{"compound": "3R-tungsten disulfide", "space_group": "R3m, no. 160", "system": "shear strain of +1.5% between the [1-100] and [11-20] directions", "method": "rev-vdW-DF2", "energy relative to the unstrained cell [meV/atom]": 1.195, "shear stress [GPa]": 1.423}
{"compound": "Mg4SnS3Se2", "space_group": "Imm2, no. 44", "method": "GGA-PBEsol", "density [g/cm³]": 3.908, "mean distance to the nearest neighbour [Å]": 2.652, "lattice constant a [Å]": 3.804, "lattice constant b [Å]": 5.468, "lattice constant c [Å]": 19.21, "mean distance from the Mg site to its 6 nearest neighbours [Å]": 2.691}
{"compound": "SbAsP2", "space_group": "Cm, no. 8", "method": "rVV10", "calculated band gap [eV]": 0.00}
{"compound": "BiAs3S2Te4", "space_group": "R3m", "method": "TASK", "calculated smallest direct gap [eV]": 0.538}
{"compound": "RbInPH", "space_group": "P6_3mc, no. 186", "method": "mBEEF", "formation energy [eV per atom]": -0.39}
{"compound": "TaWSe2Te2", "space_group": "P-6m2, no. 187", "method": "optB88-vdW", "volume [Å³ per atom]": 24.9}
{"compound": "Rb5AgO2Te", "space_group": "P4/mmm, no. 123", "method": "WC", "calculated band gap [eV]": 1.33}
{"compound": "PdRuGe", "space_group": "P6_3/mmc, no. 194", "method": "MS1", "formation energy [eV per atom]": -0.21}